Calculated properties

1. Y7NbMo8F48 (P-1, triclinic): r2SCAN+U average volume per atom 16.9 Å³/atom